Task: estimate the rev-vdW-DF2 result for Pt in place of one Si atom 2.3 Å below the Mo/Si-terminated tetragonal MoSi2(110) surface.
Answer: height of Pt above the clean surface's top atoms -2.15 Å, displacement of Pt from the lattice site 0.17 Å, distance from Pt to the nearest Si 2.46 Å, distance from Pt to the nearest Mo 2.67 Å, Bader charge of Pt -1.18 e and largest displacement of a host atom 0.18 Å

Q: What does rev-vdW-DF2 give for a single Pt-for-Si substitution 0.7 Å under the mixed Si–Ti termination of TiSi(210) (axes b < c < a)?
A: The height of Pt above the clean surface's top atoms is -0.76 Å, the displacement of Pt from the lattice site is 0.11 Å, the distance from Pt to the nearest Si is 2.44 Å, the distance from Pt to the nearest Ti is 2.48 Å, the Bader charge of Pt is -1.85 e and the largest displacement of a host atom is 0.08 Å.

Task: estimate the rev-vdW-DF2 result for a single Pt-for-Ni substitution 5.0 Å under the mixed Ni–Si termination of NiSi(010) (indexed with b < a < c).
Answer: height of Pt above the clean surface's top atoms -4.94 Å, displacement of Pt from the lattice site 0.06 Å, distance from Pt to the nearest Si 2.38 Å, distance from Pt to the nearest Ni 2.68 Å, Bader charge of Pt -1.46 e and largest displacement of a host atom 0.16 Å